DFT results

We ran TASK on CsRbHCl (11-20) (R3m, no. 160) (9.1 Å film) and found that its IP is 3.60 eV.
We ran r2SCAN+D3(BJ)-ATM on the (001) surface of K2VBr6 (C2/m) (11.8 Å film) and found that its IP is 6.11 eV.
We ran DFT-PBEsol on GaAl2P2Sb (100) (I-4m2, no. 119) (10.0 Å film) and found that its IP is 4.87 eV.
We ran DFT-PBEsol on Tl3In2I5 (110) (C2/m, no. 12) (9.2 Å film) and found that its IP is 5.02 eV.